Computed values

compound & space group & system & functional & remark & result \\
\hline
amorphous ternary oxide containing gallium and zinc in a mole ratio of 1 to 2 & - & O atom (bonded to 1 Ga and 3 Zn; 3.90 Å from the defect) at interstitial H (charge +1; as a hydroxyl; nearest metals Ga at 2.4 Å, Zn at 2.5 Å, Zn at 2.5 Å, Zn at 2.6 Å and Zn at 2.8 Å) & LAK on r²SCAN geometries & such values missed their lab check; a learned potential made the glass; includes a lasting rearrangement of the glass; the sign means little, as η is near 1 & ¹⁷O NMR quadrupolar coupling parameter C_Q 3.28 MHz \\
dissociative attachment process e + SOBr$_{2}$ → O⁻ + SBr$_{2}$ in the gas phase & - & - & B2GP-PLYP-D3(BJ)//ωB97X-D3(BJ) & not checked against measurements & 0 K thermochemical limit for the reaction 2.79 eV \\
hydrogen interstitial defect in a-In-Ga-O, In/Ga = 1/1 & - & - & DFT (r2SCAN) & a learned potential made the glass; not checked against measurements & standard deviation over sites of the lowest single-hop barrier for proton transfer to another O, charge +1 0.29 eV \\
substrate-free HfO$_{2}$ film 8 cation layers thick, cut parallel to the (112) plane of the tetragonal P42/nmc crystal & - & indexed on a 3.6 × 3.6 × 5.2 Å cell, with 3 HCl taken up on each face per 36 Å² cell & one-shot HSE06 on r²SCAN+rVV10 orbitals and geometries & not checked against measurements; it may have no barrier to the lower form; sensitive to the arrangement of H; only metastable & IP − IP_bare (each from the bulk valence band edge and averaged over both faces) 2.85 eV \\
InGaZnO$_{4}$ & P2/m & N$_{O}$-Al$_{Ga}$ complex, Ga and Zn ordered in rows, charge +2, spin 1/2, on the O site with 2 Ga and 2 Zn at a mean 1.99 Å, about Cs symmetry, nucleus: Al with 4 O at 1.76 to 2.04 Å and 1 N at 1.85 Å, part of the defect, 1.85 Å from the atom with the most spin & hybrid DFT (HSE06) & the sign means little, as η is near 1 & ²⁷Al quadrupolar coupling constant 6.80 MHz; quadrupole asymmetry parameter 0.97 \\
Mo/MoO$_{2}$/Mo trilayer of bcc Mo(110) and approximately 10 Å of MoO$_{2}$ quenched from the melt & - & mean of 3 small samples, listed from the bottom up, close-packed rows parallel & r²SCAN + Landauer transport & this method missed its lab check on sharp joins of pure metals; a learned potential made the glass; the film has reacted with the leads & RA product 17.8 fΩ m² \\
AlN(0001), with NH2 on three in four of the top Al atoms and NH3 on the rest & - & reaction NH2* + Hacac → acac* + NH3 (Hacac = acetylacetone (enol)), 1.00 nm² cell & r²SCAN+rVV10 & this method missed its lab check on barriers; from a constrained structure, not a true saddle; the polar slab has an unscreened field & activation energy E$_{a}$ referenced to the adsorbed state 3.81 eV; transition-state energy relative to the separated reactants 3.19 eV \\
reaction HF + Sc(OH)$_{2}$(OSc(OH)$_{2}$(H$_{2}$O))(H$_{2}$O) → ScF(OH)$_{2}$(H$_{2}$O) + Sc(OH)$_{3}$(H$_{2}$O) in water & - & undissociated molecules at 1 mol/L in pure water, no explicit solvent & DLPNO-CCSD(T)/CBS//B3LYP-D4 plus ωB97M-V/SMD solvation & checked against only a few measurements; the continuum hydrates HF too weakly & reaction Gibbs energy Δ$_{r}$G at 25 °C -26.7 kJ/mol \\